Crystal & Symmetry & System & Method & Remark & Result \\
\hline
TiNbMnRu & P4mm & V substituting for Mn, 1 in 8 & r2SCAN & - & unit-cell edge length a 3.066 Å; c-axis lattice parameter 6.144 Å; average distance from the impurity site to the 8 nearest atoms 2.640 Å; ΔV$_{atom}$/V$_{atom}$ 0.554 % \\
dugganite-type Pb$_3$Mn$_3$P$_2$TeO$_{14}$ & - & Ge$_{\mathrm{P}}$, 1/4 substitution & DD-r2SCANH & not the ground state & theoretical widest band gap in the vicinity of the Fermi level 3.752 eV; theoretical energy separation between the highest filled and lowest empty states 3.752 eV; total magnetization of the cell 29 μB; maximum site-projected spin moment 4.346 μB \\